Simulation summary

At the r2SCAN+rVV10 level, In$_{3}$Te$_{4}$ (R-3m) shows a DOS-weighted average of E − E$_{F}$ over occupied Te 5p states of -2.75 eV.
According to r²SCAN, NdMnSbO (P4/nmm) has a mean atomic spin moment of manganese including its induced spin density of 4.51 Bohr magnetons.
According to r²SCAN, Mg$_{8}$Au$_{2}$Ga$_{3}$ (Cmmm) has a reflection dip wavelength λ$_{dip}$ of 420 nm and a minimum reflectance of the dip of 62 %.
According to r²SCAN, U3Fe2Si7 (Cmmm) has an elastic modulus c$_{44}$ of 91.8 GPa, an elastic modulus c$_{55}$ of 87.8 GPa and an elastic modulus c$_{66}$ of 64.1 GPa.
At the r2SCAN+U shifted to the HSE06 gap level, Cu$_{3}$Fe$_{4}$CmO$_{12}$ (Im-3) shows a direct absorption coefficient at 589 nm of 4.5 per μm and an ideal solar cell efficiency for a 0.5 μm thick absorber with direct absorption only of 21.1 %.
At the r²SCAN level, MgAl$_{2}$TeS$_{6}$ (C2/c) shows an Al–S nearest-neighbor distance of 2.23 Å, a Mg–S nearest-neighbor distance of 2.50 Å and a Te–S nearest-neighbor distance of 2.50 Å.
At the r²SCAN level, Ca$_{2}$IrZn$_{7}$ (P-4m2) shows a ratio of absorption cross-section to particle volume for a small sphere suspended in water at wavelengths of 400 to 700 nm of 23 μm²/μm³ and a ratio of absorption cross-section to particle volume for a small sphere suspended in water at wavelengths of 700 to 1350 nm of 2.7 μm²/μm³.
At the r2SCAN+rVV10 level, Na2TlInI6 (R3) shows a mean Bader atomic volume of sodium of 10.2 Å³, a mean Bader atomic volume of thallium of 33.0 Å³, a mean Bader atomic volume of indium of 17.9 Å³ and a mean Bader atomic volume of iodine of 52.2 Å³.
According to r²SCAN, TiNiRhSn (I-4m2) has a mean interband ε″ (800–2500 nm) of 29.
At the HSE level, PbBi6PtI12 (R-3) shows a calculated smallest direct gap of 1.84 eV, a calculated band gap with SOC of 1.02 eV and a calculated minimum direct band gap with spin-orbit coupling of 1.13 eV.
At the r2SCAN+rVV10 level, K2Ce2PuSe6 (C2/m) shows a K 3p electron count per atom (filled states) of 6.0, a DOS-weighted average of E − E$_{F}$ over occupied K 3p states of -13.86 eV, a Ce 5d electron count per atom (filled states) of 1.9, a Ce 4f electron count per atom (filled states) of 1.1, a DOS-weighted average of E − E$_{F}$ over occupied Ce 4f states of -0.55 eV and a Pu 6d electron count per atom (filled states) of 2.1.
According to r²SCAN, Pb$_{2}$HoAl$_{3}$O$_{8}$ (Pn-3m) has a K$_{0}$ of 110 GPa.
According to r²SCAN, Y2PdCu3Al4 (P-4m2) has a K$_{0}$ of 104 GPa.
At the r2SCAN+rVV10 level, La$_{4}$RhPS$_{2}$ (P2/m) shows an ε″ (interband, 3 eV) of 9.4 and an ε″ (interband, 5 eV) of 7.8.
At the r2SCAN+rVV10 level, ULa3Cs3S8 (No. 166) shows a modulus of the lanthanum nuclear quadrupole coupling e²Qq/h of 43.3 MHz and a max. NQR freq. (La) of 9.26 MHz.
At the r²SCAN level, LaMg$_{2}$Ge (P4/mmm) shows a modulus of the magnesium nuclear quadrupole coupling e²Qq/h of 5.06 MHz, a max. NQR freq. (Mg) of 1.50 MHz, an EFG V$_{zz}$ (Ge) of 15.3 ×10²¹ V/m², an EFG asymmetry parameter η at the Ge site of 0.00, a modulus of the germanium nuclear quadrupole coupling e²Qq/h of 72.3 MHz and a max. NQR freq. (Ge) of 12.1 MHz.
At the r2SCAN+rVV10 level, Nd$_{2}$(XeF$_{2}$)$_{5}$(AsF$_{6}$)$_{6}$ (C2/m) shows a modulus of rigidity (G) of 6.5 GPa, an elastic modulus (E) of 17.3 GPa, a Poisson ratio of 0.33, a theoretical density of 3.90 g cm⁻³, a bulk modulus of elasticity of 17.1 GPa and a universal elastic anisotropy index of 1.3.
According to r²SCAN, CrMnAlC (P-3m1) has a volume of 11.1 Å³ per atom.
At the r2SCAN+rVV10 level, SrIrGe (P4/nmm) shows an ε″ (interband, 0.5 eV) of 13, an ε″ (interband, 0.75 eV) of 11, an ε″ (interband, 1 eV) of 14, an ε″ (interband, 1.25 eV) of 12, an ε″ (interband, 1.5 eV) of 13 and an ε″ (interband, 2 eV) of 15.
According to r2SCAN+rVV10, BiHgTeI (P3m1) has an ab-plane hole mass of 1.3 mₑ and a hole mass parallel to the c-axis of 0.45 mₑ.
According to r²SCAN, Ti$_{2}$Co (Fd-3m) has a density of states at the Fermi level of 0.93 per eV per atom.
At the r²SCAN level, CrNiPd$_{2}$ (P4/mmm) shows a bulk resistivity times mean free path along the axis where the product is largest of 9.08 ×10⁻¹⁶ Ω m² and a charge-current spin polarization P$_{j}$ of -3 %.
At the r²SCAN level, Mg$_{5}$Au$_{6}$In (Immm) shows a hyperbolic window width of 0.00 eV and a mean interband ε″ (800–2500 nm) of 44.
According to r²SCAN, YPd5Ga7 (Imm2) has a Ga 4p electron count per atom (filled states) of 2.1 and a DOS-weighted average of E − E$_{F}$ over occupied Ga 4p states of -3.71 eV.